First-principles data

Crystal & Space group & Case & experimental value & Theory & Remark & Result \\
\hline
tetragonal Cl5 K1 Sn2 & I4/mcm, #140 & at 1 gigapascals & - & HSE06 & - & calculated band gap 3.8 eV \\
trigonal C3 Mo1 Ta1 W1 & P3m1, #156 & - & - & PBEsol & - & density of states within about 0.2 eV of the Fermi level 0.423 states/eV per atom \\
orthorhombic In2 N5 Sc2 Y1 & Imm2, #44 & biaxial ε∥ = +1%, (001) plane & - & MACE-MPA-0 (machine-learned potential) & - & volume 13 Å³/atom \\
hexagonal B2 Mn1 & P6/mmm, #191 & - & ordered moment 2.6 μB (for Mn, 77 K) & optB88-vdW & not the ground state & density of states within about 0.2 eV of the Fermi level 0.330 states/eV per atom; mean Fermi velocity 4.691 10⁵ m/s; spin polarisation near the Fermi level 0.97 %; largest spin moment on one atom 1.817 μB \\